Calculated properties

binary-encounter-Bethe (BEB) theory on Hartree-Fock orbitals with an ωB97M-V threshold predicts that gaseous SnMe3(NHMe) (name: trimethyl(methylamido)tin) (remark: not checked against measurements) has an electron-impact ionization rate coefficient (Maxwellian electrons, kT = 2 eV) of 5.8e-16 m³/s, an electron-impact ionization rate coefficient (Maxwellian electrons, kT = 3 eV) of 4.1e-15 m³/s, an electron-impact ionization rate coefficient (Maxwellian electrons, kT = 5 eV) of 2.5e-14 m³/s and an electron-impact ionization rate coefficient (Maxwellian electrons, kT = 10 eV) of 1.3e-13 m³/s.
binary-encounter-Bethe (BEB) theory on Hartree-Fock orbitals with an ωB97M-V threshold predicts that gaseous SiCpCl3 (name: trichloro(cyclopentadienyl)silane) (remark: not checked against measurements) has an electron-impact ionization rate coefficient (Maxwellian electrons, kT = 2 eV) of 4.9e-16 m³/s, an electron-impact ionization rate coefficient (Maxwellian electrons, kT = 3 eV) of 3.9e-15 m³/s, an electron-impact ionization rate coefficient (Maxwellian electrons, kT = 5 eV) of 2.7e-14 m³/s and an electron-impact ionization rate coefficient (Maxwellian electrons, kT = 10 eV) of 1.4e-13 m³/s.
binary-encounter-Bethe (BEB) theory on Hartree-Fock orbitals with an ωB97M-V threshold gives gaseous Mo(C2H4)(CO) (name: carbonyl(ethylene)molybdenum) (remark: not checked against measurements; Hartree-Fock's electronic state may differ from DFT's; a ground state's spin is unsure) an electron-impact ionization rate coefficient (Maxwellian electrons, kT = 2 eV) of 1.1e-15 m³/s, an electron-impact ionization rate coefficient (Maxwellian electrons, kT = 3 eV) of 5.8e-15 m³/s, an electron-impact ionization rate coefficient (Maxwellian electrons, kT = 5 eV) of 2.7e-14 m³/s and an electron-impact ionization rate coefficient (Maxwellian electrons, kT = 10 eV) of 1.1e-13 m³/s.
binary-encounter-Bethe (BEB) theory on Hartree-Fock orbitals with an ωB97M-V threshold predicts that gaseous HfH2Cl2 (name: dichlorodihydridohafnium) (remark: not checked against measurements; Hartree-Fock's electronic state may differ from DFT's) has an electron-impact ionization rate coefficient (Maxwellian electrons, kT = 2 eV) of 1.6e-16 m³/s, an electron-impact ionization rate coefficient (Maxwellian electrons, kT = 3 eV) of 1.8e-15 m³/s, an electron-impact ionization rate coefficient (Maxwellian electrons, kT = 5 eV) of 1.4e-14 m³/s and an electron-impact ionization rate coefficient (Maxwellian electrons, kT = 10 eV) of 7.6e-14 m³/s.
binary-encounter-Bethe (BEB) theory on Hartree-Fock orbitals with an ωB97M-V threshold predicts that gaseous SnMe3(NHtBu) (name: (tert-butylamido)trimethyltin) (remark: not checked against measurements) has an electron-impact ionization rate coefficient (Maxwellian electrons, kT = 2 eV) of 7e-16 m³/s, an electron-impact ionization rate coefficient (Maxwellian electrons, kT = 3 eV) of 5.1e-15 m³/s, an electron-impact ionization rate coefficient (Maxwellian electrons, kT = 5 eV) of 3.3e-14 m³/s and an electron-impact ionization rate coefficient (Maxwellian electrons, kT = 10 eV) of 1.7e-13 m³/s.
binary-encounter-Bethe (BEB) theory on Hartree-Fock orbitals with an ωB97M-V threshold gives gaseous BCl2(NHMe) (name: dichloro(methylamino)borane) (remark: not checked against measurements) an electron-impact ionization rate coefficient (Maxwellian electrons, kT = 2 eV) of 2e-16 m³/s, an electron-impact ionization rate coefficient (Maxwellian electrons, kT = 3 eV) of 1.9e-15 m³/s, an electron-impact ionization rate coefficient (Maxwellian electrons, kT = 5 eV) of 1.4e-14 m³/s and an electron-impact ionization rate coefficient (Maxwellian electrons, kT = 10 eV) of 8.1e-14 m³/s.
binary-encounter-Bethe (BEB) theory on Hartree-Fock orbitals with an ωB97M-V threshold predicts that gaseous Mo(O)EtCl (name: chloro(ethyl)oxomolybdenum) (remark: not checked against measurements; Hartree-Fock's electronic state may differ from DFT's; a ground state's spin is unsure) has an electron-impact ionization rate coefficient (Maxwellian electrons, kT = 2 eV) of 5.5e-16 m³/s, an electron-impact ionization rate coefficient (Maxwellian electrons, kT = 3 eV) of 3.5e-15 m³/s, an electron-impact ionization rate coefficient (Maxwellian electrons, kT = 5 eV) of 2e-14 m³/s and an electron-impact ionization rate coefficient (Maxwellian electrons, kT = 10 eV) of 1e-13 m³/s.
binary-encounter-Bethe (BEB) theory on Hartree-Fock orbitals with an ωB97M-V threshold predicts that gaseous SiHClI2 (name: chlorodiiodosilane) (remark: not checked against measurements) has an electron-impact ionization rate coefficient (Maxwellian electrons, kT = 2 eV) of 5.9e-16 m³/s, an electron-impact ionization rate coefficient (Maxwellian electrons, kT = 3 eV) of 4.7e-15 m³/s, an electron-impact ionization rate coefficient (Maxwellian electrons, kT = 5 eV) of 2.8e-14 m³/s and an electron-impact ionization rate coefficient (Maxwellian electrons, kT = 10 eV) of 1.3e-13 m³/s.
binary-encounter-Bethe (BEB) theory on Hartree-Fock orbitals with an ωB97M-V threshold gives gaseous PH2(NEtMe) (name: (ethylmethylamino)phosphine) (remark: not checked against measurements) an electron-impact ionization rate coefficient (Maxwellian electrons, kT = 2 eV) of 5e-16 m³/s, an electron-impact ionization rate coefficient (Maxwellian electrons, kT = 3 eV) of 3.4e-15 m³/s, an electron-impact ionization rate coefficient (Maxwellian electrons, kT = 5 eV) of 2e-14 m³/s and an electron-impact ionization rate coefficient (Maxwellian electrons, kT = 10 eV) of 1e-13 m³/s.
binary-encounter-Bethe (BEB) theory on Hartree-Fock orbitals with an ωB97M-V threshold predicts that gaseous Te(NH2)(NEtMe) (name: amido(ethylmethylamido)tellurium) (remark: not checked against measurements) has an electron-impact ionization rate coefficient (Maxwellian electrons, kT = 2 eV) of 9.1e-16 m³/s, an electron-impact ionization rate coefficient (Maxwellian electrons, kT = 3 eV) of 5.5e-15 m³/s, an electron-impact ionization rate coefficient (Maxwellian electrons, kT = 5 eV) of 2.9e-14 m³/s and an electron-impact ionization rate coefficient (Maxwellian electrons, kT = 10 eV) of 1.3e-13 m³/s.
binary-encounter-Bethe (BEB) theory on Hartree-Fock orbitals with an ωB97M-V threshold predicts that gaseous SiPh(OMe)2 (name: dimethoxo(phenyl)silicon) (remark: not checked against measurements) has an electron-impact ionization rate coefficient (Maxwellian electrons, kT = 2 eV) of 9.4e-16 m³/s, an electron-impact ionization rate coefficient (Maxwellian electrons, kT = 3 eV) of 5.7e-15 m³/s, an electron-impact ionization rate coefficient (Maxwellian electrons, kT = 5 eV) of 3.2e-14 m³/s and an electron-impact ionization rate coefficient (Maxwellian electrons, kT = 10 eV) of 1.6e-13 m³/s.
binary-encounter-Bethe (BEB) theory on Hartree-Fock orbitals with an ωB97M-V threshold gives gaseous Zr(OEt) (name: ethoxozirconium) (remark: not checked against measurements; Hartree-Fock's electronic state may differ from DFT's) an electron-impact ionization rate coefficient (Maxwellian electrons, kT = 2 eV) of 2.9e-15 m³/s, an electron-impact ionization rate coefficient (Maxwellian electrons, kT = 3 eV) of 1.1e-14 m³/s, an electron-impact ionization rate coefficient (Maxwellian electrons, kT = 5 eV) of 3.9e-14 m³/s and an electron-impact ionization rate coefficient (Maxwellian electrons, kT = 10 eV) of 1.3e-13 m³/s.